When VO₃ (space group R-3m, No. 166) is calculated with PBEsol, the magnetic moment is 0.1 μB per atom. When GaAlB₂N₄ (space group R3m, No. 160) is calculated with PET-MAD-S 1.6 (machine-learned potential), the elastic constant C44 is 132.0 GPa, the Poisson's ratio (Hill average) is 0.267, the Vickers hardness (empirical estimate) is 21.75 GPa, the longitudinal speed of sound in a polycrystal is 10.24 km/s, the transverse speed of sound in a polycrystal is 5.769 km/s and the elastic Debye temperature is 941.4 K. When Li₃Tl₂Br₅ (space group C2/m, No. 12) (+1% (001) biaxial strain, out-of-plane dimension fixed) is calculated with PBEsol, the energy relative to the unstrained cell is 0.848 meV/atom and the mean in-plane stress, positive in tension is 0.497 GPa. We ran rev-vdW-DF2 on NiBi2 (space group C2/m) (+2.4% uniaxial strain along [001]) and found that its lowest optical phonon at the zone centre (negative if imaginary) is 46.97 cm⁻¹. When TiW₂MoS₂Se₆ (space group Pmm2, No. 25) is calculated with r2SCAN+D3(BJ), the volume is 20 Å³ per atom. We ran HSE06 on Pd2AuSn (space group Fm-3m) and found that its density of states within about 0.2 eV of the Fermi level is 0.305 states/eV per atom and its mean Fermi velocity is 11.97 10⁵ m/s. When BaO₄Br₂ (space group Ccce, No. 68) is calculated with PBEsol+D3(BJ) (remark: doubtful: it relaxed to a cell whose proportions differ from the given one's by over 8%), the formation energy is -1.2 eV per atom. We ran MACE-MPA-0 (machine-learned potential) on SrRhGa (space group P4/nmm) (+0.75% biaxial strain in the (001) plane) and found that its lowest optical phonon at the zone centre (negative if imaginary) is 85.71 cm⁻¹. We ran r²SCAN on Mg2Zn4S5Se (space group P3m1) and found that its lattice constant a is 3.905 Å, its lattice constant c is 19.18 Å, its density is 3.600 g/cm³ and its mean distance to the nearest neighbour is 2.364 Å. When Sc₂CS (space group R3m, No. 160) (biaxially strained by +2% in the (0001) plane) is calculated with r²SCAN, the lowest optical phonon at the zone centre (negative if imaginary) is 197.7 cm⁻¹. When CuGaSe2 (space group I-42m) is calculated with r²SCAN, the highest zone-centre vibration of the computed cell is 318.6 cm⁻¹. We ran v2-sregTM on L12 CoPt₃ and found that its calculated band gap is 0.0 eV.